Relaxed structures from a DFT study of As on Si's site at the perfect 60° dislocation in Si (Fd-3m)

They can include metastable forms and reference structures, such as a clean host or a free molecule. Learned potentials proposed many of the starting structures, and made any amorphous part.

The defect in the dipole's cell (AsSi575, net moment 1 μB), relaxed in r2SCAN:
576
Lattice="18.2425 -18.9558 -1.0481 21.6862 18.9558 0.6063 0 0 15.3992" pbc="T T T"
Si 23.817 -0.405 -0.178
Si 25.957 0.438 -0.183
Si 17.625 -2.762 -0.06
Si 19.831 -16.199 0.007
Si 22.112 -15.395 0.021
Si 22.261 -5.924 0.05
Si 15.475 -3.598 0.007
Si 22.104 -3.56 -0.032
Si 24.314 -2.741 -0.011
Si 15.494 -15.435 0.062
Si 15.646 -13.084 0.133
Si 22.279 -13.029 0.07
Si 24.551 -12.266 0.111
Si 17.851 -12.249 0.087
Si 17.894 -9.89 0.106
Si 24.597 -9.872 0.109
Si 20.104 -9.083 0.082
Si 13.499 -6.833 0.144
Si 20.049 -6.721 0.051
Si 26.844 -6.649 0.124
Si 15.641 -5.951 0.086
Si 29.1 -3.307 0.146
Si 11.293 -3.179 0.143
Si 13.544 -9.151 0.174
Si 26.851 -9.074 0.168
Si 29.096 -5.762 0.187
Si 11.344 -9.881 0.341
Si 31.538 -2.636 0.349
Si 10.886 -0.93 0.33
Si 32.238 -0.327 0.45
Si 9.124 -6.141 0.48
Si 38.797 -0.43 0.509
Si 34.515 0.392 0.513
Si 6.907 -6.778 0.602
Si 9.136 -3.855 0.587
Si 34.961 2.726 0.726
Si 4.976 -2.74 0.755
Si 30.808 3.848 0.902
Si 33.036 6.769 0.88
Si 5.425 -0.405 0.968
Si 7.701 0.313 1.037
Si 1.14 0.417 0.971
Si 30.819 6.134 1.007
Si 8.399 2.621 1.133
Si 28.596 9.871 1.14
Si 29.058 0.895 1.189
Si 28.66 3.152 1.341
Si 10.839 3.289 1.342
Si 10.841 5.743 1.296
Si 26.44 6.811 1.332
Si 13.085 9.057 1.315
Si 26.399 9.134 1.301
Si 24.292 13.073 1.348
Si 17.674 5.909 1.433
Si 24.294 5.938 1.393
Si 13.092 6.632 1.36
Si 19.885 6.708 1.431
Si 19.832 9.071 1.4
Si 15.339 9.857 1.373
Si 22.042 9.879 1.375
Si 22.087 12.239 1.394
Si 15.386 12.251 1.371
Si 17.657 13.015 1.411
Si 24.443 15.425 1.417
Si 15.621 2.723 1.496
Si 22.31 2.746 1.542
Si 17.829 3.544 1.516
Si 24.459 3.587 1.479
Si 17.825 15.381 1.461
Si 20.106 16.187 1.474
Si 13.973 -0.459 1.674
Si 20.537 -0.414 1.729
Si 16.112 0.386 1.664
Si 22.714 0.404 1.739
Si 27.178 -0.301 1.766
Si 18.765 -15.396 1.943
Si 18.754 -3.568 1.881
Si 25.544 -3.499 1.947
Si 14.373 -2.809 1.927
Si 20.939 -2.761 1.871
Si 16.533 -16.242 1.966
Si 18.938 -13.037 2.001
Si 21.174 -12.233 1.996
Si 21.223 -9.867 2.006
Si 16.8 -9.098 2.036
Si 23.46 -9.078 2.023
Si 16.738 -6.744 2.012
Si 23.421 -6.699 1.986
Si 18.923 -5.928 1.968
Si 25.656 -5.884 2.024
Si 12.36 -3.906 2.047
Si 27.786 -2.614 2.005
Si 14.587 -12.264 2.067
Si 14.616 -9.927 2.095
Si 27.974 -9.922 2.112
Si 30.229 -6.623 2.137
Si 12.434 -6.189 2.122
Si 32.515 -5.885 2.243
Si 10.239 -9.162 2.305
Si 32.639 -3.499 2.282
Si 34.982 -2.767 2.346
Si 31.19 0.708 2.28
Si 10.228 -6.861 2.365
Si 35.508 -0.44 2.435
Si 8.116 -2.949 2.547
Si 37.772 0.379 2.452
Si 5.858 -5.958 2.55
Si 5.927 -3.63 2.647
Si 33.972 3.61 2.67
Si 10.84 -0.898 2.776
Si 31.767 2.935 2.765
Si 34.067 5.941 2.775
Si 2.183 -0.394 2.897
Si 4.468 0.413 2.936
Si 8.561 -0.666 2.957
Si 4.955 2.747 2.994
Si 29.72 6.833 2.979
Si 29.699 9.136 3.036
Si 7.299 3.469 3.06
Si 7.422 5.859 3.093
Si 27.556 6.049 3.238
Si 9.709 6.599 3.198
Si 11.961 9.9 3.221
Si 25.307 9.934 3.221
Si 12.148 2.623 3.322
Si 14.284 5.874 3.306
Si 16.518 6.688 3.345
Si 23.189 6.73 3.318
Si 16.478 9.067 3.308
Si 23.133 9.084 3.292
Si 18.716 9.856 3.324
Si 18.766 12.224 3.334
Si 25.338 12.263 3.255
Si 21.003 13.029 3.329
Si 25.56 2.795 3.419
Si 14.395 3.491 3.385
Si 21.177 3.558 3.448
Si 27.646 3.723 3.37
Si 21.006 5.915 3.362
Si 21.178 15.389 3.388
Si 23.418 16.226 3.37
Si 12.686 0.304 3.502
Si 18.994 2.746 3.462
Si 17.22 -0.425 3.631
Si 19.384 0.399 3.625
Si 23.924 -0.393 3.686
Si 26.09 0.487 3.692
Si 22.108 -3.554 3.817
Si 17.633 -2.767 3.797
Si 24.324 -2.741 3.841
Si 19.828 -16.195 3.858
Si 15.481 -15.435 3.9
Si 22.107 -15.388 3.87
Si 22.277 -13.024 3.92
Si 17.849 -12.251 3.935
Si 20.105 -9.083 3.93
Si 20.051 -6.718 3.897
Si 15.641 -5.957 3.942
Si 22.264 -5.921 3.898
Si 15.486 -3.602 3.852
Si 11.215 -2.998 3.857
Si 15.641 -13.081 3.972
Si 24.548 -12.262 3.959
Si 17.893 -9.891 3.954
Si 24.595 -9.871 3.957
Si 26.85 -9.075 4.016
Si 13.512 -6.872 4.049
Si 26.84 -6.651 3.972
Si 29.09 -5.766 4.033
Si 29.084 -3.316 3.986
Si 13.548 -9.183 4.053
Si 11.342 -9.905 4.196
Si 31.506 -2.647 4.19
Si 32.076 -0.315 4.217
Si 9.133 -6.094 4.318
Si 34.416 0.402 4.325
Si 6.918 -6.75 4.444
Si 9.129 -3.795 4.411
Si 38.807 -0.435 4.364
Si 5.002 -2.742 4.62
Si 34.94 2.726 4.56
Si 33.024 6.742 4.736
Si 1.128 0.424 4.816
Si 30.81 3.785 4.769
Si 5.526 -0.417 4.858
Si 30.81 6.084 4.862
Si 7.871 0.292 4.974
Si 8.431 2.627 4.993
Si 28.599 9.897 4.983
Si 26.425 6.859 5.127
Si 26.394 9.171 5.124
Si 10.854 3.297 5.2
Si 10.846 5.747 5.151
Si 24.297 5.944 5.238
Si 13.095 6.634 5.211
Si 13.086 9.058 5.166
Si 15.34 9.856 5.225
Si 22.044 9.879 5.225
Si 15.388 12.248 5.223
Si 22.089 12.24 5.245
Si 24.299 13.067 5.206
Si 15.612 2.723 5.344
Si 28.727 2.98 5.322
Si 24.449 3.59 5.329
Si 17.672 5.906 5.284
Si 19.885 6.705 5.284
Si 19.833 9.07 5.251
Si 17.658 13.011 5.261
Si 17.828 15.374 5.311
Si 24.46 15.423 5.279
Si 20.105 16.184 5.322
Si 22.303 2.752 5.386
Si 17.829 3.539 5.367
Si 13.841 -0.503 5.497
Si 16.008 0.375 5.499
Si 20.55 -0.415 5.559
Si 22.713 0.409 5.553
Si 18.76 -3.571 5.735
Si 20.943 -2.761 5.721
Si 27.251 -0.323 5.683
Si 16.517 -16.238 5.812
Si 18.757 -15.4 5.794
Si 21.171 -12.237 5.848
Si 23.418 -6.703 5.837
Si 18.931 -5.929 5.819
Si 12.288 -3.737 5.81
Si 25.541 -3.509 5.799
Si 14.376 -2.812 5.764
Si 18.933 -13.041 5.852
Si 14.604 -12.278 5.922
Si 21.22 -9.869 5.857
Si 16.805 -9.096 5.887
Si 23.458 -9.082 5.874
Si 16.747 -6.741 5.862
Si 12.386 -6.063 5.938
Si 25.652 -5.891 5.877
Si 27.789 -2.642 5.862
Si 14.634 -9.952 5.954
Si 27.975 -9.918 5.961
Si 30.228 -6.617 5.985
Si 10.243 -9.143 6.144
Si 32.514 -5.876 6.089
Si 32.639 -3.487 6.123
Si 10.219 -6.84 6.204
Si 34.981 -2.762 6.188
Si 35.471 -0.429 6.247
Si 31.379 0.649 6.227
Si 37.754 0.383 6.285
Si 5.875 -5.951 6.405
Si 8.178 -2.948 6.421
Si 29.099 0.879 6.403
Si 5.971 -3.62 6.511
Si 34.016 3.618 6.532
Si 31.829 2.932 6.627
Si 34.084 5.946 6.628
Si 2.163 -0.391 6.726
Si 4.429 0.424 6.746
Si 4.954 2.752 6.835
Si 29.713 6.854 6.811
Si 8.762 -0.723 6.915
Si 7.299 3.484 6.9
Si 7.42 5.869 6.938
Si 29.702 9.155 6.874
Si 9.708 6.606 7.046
Si 27.572 3.895 7.126
Si 27.508 6.177 7.053
Si 23.138 9.088 7.143
Si 11.961 9.904 7.071
Si 25.321 9.917 7.081
Si 25.355 12.255 7.112
Si 12.15 2.592 7.181
Si 14.391 3.481 7.238
Si 14.28 5.867 7.158
Si 21.014 5.915 7.213
Si 16.514 6.684 7.195
Si 23.197 6.734 7.166
Si 16.476 9.063 7.158
Si 18.713 9.854 7.174
Si 18.763 12.221 7.184
Si 20.999 13.026 7.178
Si 21.17 15.385 7.236
Si 23.404 16.229 7.211
Si 18.999 2.746 7.314
Si 25.564 2.792 7.253
Si 21.185 3.555 7.302
Si 17.22 -0.42 7.447
Si 12.749 0.277 7.426
Si 23.823 -0.404 7.519
Si 19.397 0.399 7.455
Si 25.961 0.442 7.507
Si 17.626 -2.761 7.64
Si 19.831 -16.199 7.707
Si 22.112 -15.396 7.72
Si 22.261 -5.924 7.749
Si 15.476 -3.597 7.707
Si 22.105 -3.56 7.667
Si 24.314 -2.74 7.687
Si 15.492 -15.436 7.767
Si 15.646 -13.085 7.833
Si 22.279 -13.03 7.77
Si 24.551 -12.267 7.811
Si 17.851 -12.25 7.787
Si 17.894 -9.891 7.806
Si 24.596 -9.873 7.808
Si 20.104 -9.084 7.782
Si 13.5 -6.832 7.844
Si 20.049 -6.721 7.751
Si 26.844 -6.649 7.823
Si 15.642 -5.95 7.786
Si 29.098 -3.308 7.841
Si 11.293 -3.178 7.842
Si 13.545 -9.15 7.873
Si 26.851 -9.075 7.868
Si 29.095 -5.762 7.887
Si 11.345 -9.879 8.039
Si 31.537 -2.64 8.049
Si 10.886 -0.93 8.03
Si 32.242 -0.335 8.144
Si 9.125 -6.139 8.18
Si 38.797 -0.43 8.21
Si 34.514 0.39 8.214
Si 6.908 -6.775 8.301
Si 9.137 -3.853 8.287
Si 34.958 2.725 8.428
Si 4.976 -2.74 8.454
Si 30.812 3.849 8.582
Si 33.036 6.77 8.576
Si 5.425 -0.405 8.667
Si 7.701 0.313 8.736
Si 1.141 0.416 8.671
Si 30.819 6.134 8.693
Si 8.398 2.621 8.832
Si 28.596 9.875 8.835
Si 29.053 0.904 8.851
Si 28.663 3.155 9.017
Si 10.839 3.289 9.041
Si 10.841 5.743 8.996
Si 26.431 6.83 9.02
Si 13.085 9.058 9.015
Si 26.395 9.149 9.003
Si 24.292 13.073 9.046
Si 17.674 5.91 9.132
Si 24.293 5.941 9.093
Si 13.092 6.632 9.06
Si 19.885 6.708 9.13
Si 19.832 9.071 9.099
Si 15.339 9.857 9.073
Si 22.042 9.88 9.073
Si 22.087 12.239 9.093
Si 15.386 12.25 9.071
Si 17.657 13.015 9.111
Si 24.443 15.425 9.116
Si 15.621 2.723 9.195
Si 22.315 2.748 9.245
Si 17.829 3.545 9.215
Si 24.466 3.59 9.171
Si 17.826 15.381 9.16
Si 20.106 16.187 9.174
Si 13.973 -0.459 9.374
Si 20.54 -0.413 9.429
Si 16.112 0.386 9.363
Si 22.718 0.406 9.436
Si 27.188 -0.299 9.451
Si 18.768 -15.396 9.644
Si 18.755 -3.567 9.581
Si 25.545 -3.498 9.644
Si 14.373 -2.809 9.626
Si 20.941 -2.76 9.57
Si 16.536 -16.243 9.667
Si 18.938 -13.037 9.701
Si 21.175 -12.233 9.696
Si 21.224 -9.867 9.706
Si 16.799 -9.098 9.736
Si 23.461 -9.077 9.723
Si 16.738 -6.745 9.712
Si 23.422 -6.698 9.686
Si 18.923 -5.927 9.668
Si 25.656 -5.883 9.724
Si 12.36 -3.905 9.746
Si 27.787 -2.612 9.702
Si 14.586 -12.265 9.766
Si 14.615 -9.927 9.794
Si 27.974 -9.922 9.811
Si 30.228 -6.623 9.836
Si 12.435 -6.188 9.821
Si 32.515 -5.886 9.944
Si 10.241 -9.159 10.002
Si 32.639 -3.501 9.981
Si 34.982 -2.769 10.046
Si 31.175 0.699 9.963
Si 10.229 -6.858 10.065
Si 35.511 -0.442 10.134
Si 5.857 -5.957 10.25
Si 8.116 -2.948 10.247
Si 37.774 0.378 10.154
Si 5.927 -3.629 10.347
Si 31.756 2.924 10.446
Si 33.966 3.609 10.374
Si 10.84 -0.897 10.475
Si 34.065 5.94 10.471
Si 2.184 -0.395 10.597
Si 4.469 0.413 10.636
Si 8.561 -0.666 10.657
Si 4.955 2.747 10.693
Si 29.726 6.843 10.665
Si 29.7 9.146 10.733
Si 7.299 3.468 10.759
Si 7.422 5.859 10.793
Si 27.552 6.097 10.937
Si 9.709 6.599 10.897
Si 11.961 9.9 10.921
Si 25.303 9.942 10.923
Si 12.147 2.623 11.022
Si 27.613 3.777 10.998
Si 14.283 5.874 11.006
Si 16.518 6.688 11.044
Si 23.185 6.732 11.015
Si 16.478 9.067 11.008
Si 23.131 9.087 10.992
Si 18.715 9.856 11.024
Si 18.766 12.224 11.033
Si 25.336 12.269 10.957
Si 21.004 13.029 11.029
Si 25.557 2.793 11.124
Si 14.394 3.491 11.084
Si 21.174 3.558 11.146
Si 21.003 5.916 11.062
Si 21.178 15.389 11.088
Si 23.418 16.225 11.07
Si 12.686 0.304 11.201
Si 18.991 2.746 11.161
Si 17.219 -0.426 11.331
Si 19.383 0.399 11.324
Si 23.929 -0.389 11.386
Si 26.1 0.488 11.379
Si 22.111 -3.551 11.516
Si 17.632 -2.769 11.496
Si 24.328 -2.737 11.539
Si 19.832 -16.195 11.558
Si 15.483 -15.435 11.599
Si 22.109 -15.388 11.57
Si 22.278 -13.024 11.619
Si 17.85 -12.25 11.634
Si 20.106 -9.081 11.629
Si 20.052 -6.717 11.597
Si 15.639 -5.96 11.641
Si 22.266 -5.919 11.597
Si 15.485 -3.604 11.552
Si 11.215 -2.998 11.556
Si 15.641 -13.08 11.671
Si 24.549 -12.262 11.658
Si 17.894 -9.89 11.654
Si 24.596 -9.871 11.657
Si 26.85 -9.075 11.716
Si 13.509 -6.876 11.748
Si 26.841 -6.65 11.671
Si 29.089 -5.764 11.733
Si 29.084 -3.312 11.683
Si 13.544 -9.188 11.753
Si 11.335 -9.91 11.895
Si 31.506 -2.647 11.889
Si 32.072 -0.313 11.901
Si 9.133 -6.094 12.018
Si 34.416 0.401 12.022
Si 6.917 -6.749 12.144
Si 9.128 -3.795 12.111
Si 38.808 -0.436 12.065
Si 5.002 -2.741 12.321
Si 34.942 2.724 12.257
Si 33.022 6.732 12.434
Si 1.129 0.424 12.516
Si 30.838 3.795 12.47
Si 5.526 -0.417 12.558
Si 30.795 6.097 12.56
Si 7.872 0.292 12.674
Si 8.431 2.627 12.693
Si 28.598 9.898 12.682
Si 26.415 6.871 12.83
Si 26.39 9.182 12.827
Si 10.854 3.297 12.9
Si 10.846 5.747 12.85
Si 24.29 5.949 12.938
Si 13.095 6.633 12.911
Si 13.086 9.058 12.866
Si 15.34 9.855 12.925
Si 22.042 9.88 12.926
Si 15.388 12.247 12.923
Si 22.089 12.24 12.945
Si 24.298 13.069 12.908
Si 15.61 2.723 13.043
As 28.698 2.968 13.002
Si 24.441 3.596 13.028
Si 17.671 5.906 12.984
Si 19.883 6.706 12.983
Si 19.832 9.07 12.951
Si 17.658 13.01 12.961
Si 17.828 15.373 13.011
Si 24.459 15.424 12.98
Si 20.105 16.183 13.022
Si 22.297 2.751 13.085
Si 17.826 3.539 13.066
Si 13.84 -0.504 13.197
Si 16.007 0.375 13.198
Si 20.55 -0.415 13.258
Si 22.714 0.41 13.252
Si 18.759 -3.572 13.434
Si 20.942 -2.761 13.42
Si 27.236 -0.319 13.382
Si 16.521 -16.238 13.509
Si 18.76 -15.399 13.492
Si 21.172 -12.235 13.547
Si 23.419 -6.7 13.537
Si 18.93 -5.929 13.518
Si 12.287 -3.739 13.51
Si 25.543 -3.503 13.5
Si 14.375 -2.813 13.464
Si 18.934 -13.04 13.551
Si 14.603 -12.279 13.621
Si 21.222 -9.868 13.556
Si 16.804 -9.096 13.586
Si 23.46 -9.08 13.573
Si 16.746 -6.742 13.562
Si 12.386 -6.064 13.638
Si 25.655 -5.888 13.576
Si 27.794 -2.638 13.565
Si 14.632 -9.952 13.654
Si 27.975 -9.917 13.661
Si 30.228 -6.617 13.685
Si 10.242 -9.145 13.844
Si 32.514 -5.876 13.789
Si 32.639 -3.486 13.823
Si 10.219 -6.841 13.904
Si 34.981 -2.763 13.888
Si 35.471 -0.43 13.945
Si 31.393 0.657 13.916
Si 37.753 0.383 13.984
Si 5.875 -5.952 14.106
Si 8.177 -2.948 14.121
Si 5.971 -3.62 14.212
Si 29.116 0.804 14.162
Si 34.017 3.617 14.227
Si 31.822 2.939 14.345
Si 34.08 5.945 14.33
Si 2.164 -0.39 14.427
Si 4.43 0.425 14.446
Si 4.955 2.753 14.535
Si 29.717 6.855 14.521
Si 8.762 -0.723 14.615
Si 7.299 3.484 14.6
Si 7.421 5.87 14.638
Si 29.7 9.157 14.575
Si 27.512 6.181 14.743
Si 9.709 6.606 14.746
Si 23.137 9.088 14.844
Si 11.961 9.905 14.77
Si 25.32 9.918 14.786
Si 25.354 12.255 14.814
Si 12.149 2.591 14.881
Si 25.543 2.782 14.95
Si 14.39 3.481 14.938
Si 27.545 3.899 14.872
Si 14.28 5.866 14.858
Si 21.011 5.915 14.913
Si 16.514 6.683 14.895
Si 23.194 6.735 14.87
Si 16.476 9.063 14.858
Si 18.712 9.854 14.874
Si 18.763 12.22 14.884
Si 20.999 13.026 14.879
Si 21.17 15.385 14.936
Si 23.403 16.23 14.912
Si 18.995 2.745 15.012
Si 21.179 3.555 15.001
Si 17.219 -0.42 15.146
Si 12.749 0.277 15.126
Si 19.396 0.399 15.154
